First-principles data

| Crystal | Symmetry | Functional | Remark | Energy relative to the composition-weighted average of Ba2SbVO6 and Sr2SbVO6 in their Pm forms [meV atom⁻¹] |
|---|---|---|---|---|
| BaSrSbVO6 | Pm | revPBE | doubtful: the cell and its end members may not have kept one structure | 8.526 |